DFT results

formula	space group	system	theory	remark	nearest-neighbor K–O distance (3 O atoms) [Å]	harmonic potassium–oxygen stretch constant for the 3 closest oxygen atoms [eV/Å²]	potassium–oxygen separation for the 4th to 6th closest neighbouring oxygen atoms [Å]	bond-stretching force constant k between K and its 4th through 6th closest O atoms [eV/Å²]
GaInZnO4	R3m, rhombohedral	potassium-on-indium substitution (KIn), ordered structure, -2 charge state	GGA-PBEsol	its small supercell probably lowers the symmetry	2.48	2.7	2.50	2.4